Simulation summary

- homogeneous gas-phase silylation step TaI5 + Si2Cl6 → Ta(SiCl3)I4 + SiCl3I: PBE0-D3(BJ)//ωB97X-D3(BJ) (remark: not checked against measurements) activation enthalpy at 298 K relative to the separated reactants on the singlet surface 163.7 kJ mol⁻¹
- the gas-phase protolysis SiCl(CH3)3 + CH3SH → Si(CH3)3(SCH3) + HCl: r2SCAN-D4//ωB97X-D3(BJ) (remark: the same calculation in ωB97M-V missed its lab check on activation energies) activation enthalpy at 298 K relative to the separated reactants on the singlet surface 128.7 kJ mol⁻¹
- gas-phase proton-transfer reaction WO(CH3O)Cl3 + CH3OH → WO(CH3O)2Cl2 + HCl: r2SCAN-D4//ωB97X-D3(BJ) (remark: the same calculation in ωB97M-V missed its lab check on activation energies) activation enthalpy at 298 K relative to the separated reactants on the singlet surface -21.2 kJ mol⁻¹
- gas-phase ligand exchange between SiH2Br2 and BH3 to form SiH3Br and BH2Br: r2SCAN-D4//ωB97X-D3(BJ) (remark: not checked against measurements) activation enthalpy at 298 K relative to the separated reactants on the singlet surface 23.4 kJ mol⁻¹
- the gas-phase ligand exchange Ga(C2H5)3 + SiH3N(CH3)2 → Ga(N(CH3)2)(C2H5)2 + SiH3CH2CH3: PBE0-D3(BJ)//ωB97X-D3(BJ) (remark: not checked against measurements) activation enthalpy at 298 K relative to the separated reactants on the singlet surface 44.1 kJ mol⁻¹
- gas-phase proton-transfer reaction SiH(CH3)3 + HBr → SiBr(CH3)3 + H2: CCSD(T)//ωB97X-D3(BJ) (remark: the same calculation in ωB97M-V missed its lab check on activation energies; its basis overbinds saddles with such heavy atoms, so the barrier is probably too low) activation enthalpy at 298 K relative to the separated reactants on the singlet surface 125.3 kJ mol⁻¹
- gas-phase protolysis Ru(acac)2(CO)2 + N2H4 → Ru(NH2NH)(acac)(CO)2 + Hacac, Hacac: acetylacetone (enol), acac: acetylacetonate: PW6B95-D3(BJ)//ωB97X-D3(BJ) (remark: the same calculation in ωB97M-V missed its lab check on activation energies) activation enthalpy at 298 K relative to the separated reactants on the singlet surface 84.4 kJ mol⁻¹
- gas-phase ligand exchange between WH(O)Cl3 and SiH4 to form WH2(O)Cl2 and SiH3Cl: PBE0-D3(BJ)//ωB97X-D3(BJ) (ωB97X-V for some structures) (remark: not checked against measurements; part of the path wasn't followed, so the barrier may be higher) activation enthalpy at 298 K relative to the separated reactants on the singlet surface 62.3 kJ mol⁻¹
- the gas-phase protolysis HfI4 + CH3CH(CH3)OH → Hf(CH3CH(CH3)O)I3 + HI: PW6B95-D3(BJ)//ωB97X-D3(BJ) (remark: the same calculation in ωB97M-V missed its lab check on activation energies) activation enthalpy at 298 K relative to the separated reactants on the singlet surface -3.6 kJ mol⁻¹
- vapor-phase protolysis SiH3N(CH3)2 + H2O2 -> SiH2(N(CH3)2)(OOH) + H2: PBE0-D3(BJ)//ωB97X-D3(BJ) (remark: the same calculation in ωB97M-V missed its lab check on activation energies) activation enthalpy at 298 K relative to the separated reactants on the singlet surface 118.4 kJ mol⁻¹
- gas-phase proton-transfer reaction MoCl5 + CH3CH2OH → Mo(CH3CH2O)Cl4 + HCl: r2SCAN-D4//ωB97X-D3(BJ) (remark: the same calculation in ωB97M-V missed its lab check on activation energies) enthalpy of the doublet transition state relative to the separated reactants at 298 K -20.2 kJ mol⁻¹
- gas-phase proton-transfer reaction RuO(OH)2F2 + H2O → RuO(OH)3F + HF: PBE0-D3(BJ)//ωB97X-D3(BJ) (remark: the same calculation in ωB97M-V missed its lab check on activation energies) activation enthalpy at 298 K relative to the separated reactants on the singlet surface 16.9 kJ mol⁻¹
- insertion reaction RhH(CO)4 + GeH2 → Rh(GeH3)(CO)4 in the gas phase: PW6B95-D3(BJ)//ωB97X-D3(BJ) (remark: the same calculation in ωB97M-V missed its lab check on activation energies; a lower saddle may exist) activation enthalpy at 298 K relative to the separated reactants on the singlet surface -48.6 kJ mol⁻¹
- gas-phase ligand exchange TaH3Cp2 + SiH3N(CH3)2 → TaH2(N(CH3)2)Cp2 + SiH4: r2SCAN-D4//ωB97X-D3(BJ) (remark: not checked against measurements) activation enthalpy at 298 K relative to the separated reactants on the singlet surface 130.9 kJ mol⁻¹
- abstraction Hf(CH3O)4(g) + NH2(g) → Hf(CH3O)3(HCHO)(g) + NH3(g): r2SCAN-D4//ωB97X-D3(BJ) (remark: the same calculation in ωB97M-V missed its lab check on activation energies) enthalpy of the doublet transition state relative to the separated reactants at 298 K -45.0 kJ mol⁻¹
- homogeneous gas reaction of IrCl(CO)3 with N2O yielding IrOCl(CO)3 and N2 by transfer of an oxygen atom: ωB97M-V//ωB97X-D3(BJ) (remark: this method missed its lab check on activation energies; part of the path wasn't followed, so the barrier may be higher; a far lower saddle may exist) activation enthalpy at 298 K relative to the separated reactants on the singlet surface 192.2 kJ mol⁻¹